GdSbO4 [P2/c, No. 13] / HSE06 / lowest optical phonon at the zone centre (negative if imaginary) 95.88 cm⁻¹